r²SCAN+rVV10 run on orthorhombic Nd₂TeS₂ (space group Pnma) finished: formation enthalpy = -2.17 eV per atom
r²SCAN run on orthorhombic VNiB (space group Pnma) finished: formation enthalpy = -0.58 eV per atom
HSEsol run on Mg8Sn7SiAs16 (space group I-4) finished: formation enthalpy = -0.38 eV per atom
r²SCANh run on rhombohedral lithium nitrate (LiNO₃) (space group R3̄c), no spin finished: formation enthalpy = -1.01 eV per atom; vs measured: LiNO3 (R-3c): formation enthalpy = -115.47 kcal/mol, or -1.0015 eV/atom (298 K)
r²SCAN run on orthorhombic Mg₂ZnSeS₂ (space group Cmc2₁) finished: formation enthalpy = -1.37 eV per atom
r²SCAN run on tetragonal NiPt₄ (space group I4/m) finished: formation enthalpy = -0.05 eV per atom
r²SCAN+rVV10 run on Pb3SnTe4 (space group P4/mmm) finished: formation enthalpy = -0.43 eV per atom
GGA-PBEsol run on orthorhombic NaTa₃N₅ (space group Cmcm) finished: formation enthalpy = -1.07 eV per atom
r²SCAN+rVV10 run on tetragonal Ag₁₆CdGa₈Al₇Te₃₂ (space group I4̄) finished: formation enthalpy = -0.33 eV per atom
r²SCAN+rVV10 run on orthorhombic InAsTe₃ (space group Pnma) finished: formation enthalpy = -0.15 eV per atom
r²SCAN+rVV10 run on Y4ZnTe3 (space group Cmmm) finished: formation enthalpy = -1.28 eV per atom
r²SCAN run on orthorhombic Pt₁₅WSe₁₆ (space group Fmm2) finished: formation enthalpy = -0.29 eV per atom
r²SCAN run on rhombohedral La₂Ni₁₅Cu₂ (space group R3̄m) finished: formation enthalpy = -0.12 eV per atom
r²SCAN run on rhombohedral Ti₄GaC₂ (space group R3̄m) finished: formation enthalpy = -0.73 eV per atom
r²SCAN run on hexagonal CaZnGe (space group P6₃/mmc) finished: formation enthalpy = -0.60 eV per atom
HSE run on rhombohedral tristrontium diphosphide (Sr₃P₂) (space group R3̄) finished: formation enthalpy = -1.15 eV per atom; vs measured: Sr3P2 (phase not stated): formation enthalpy = -152 kcal/mol (298 K)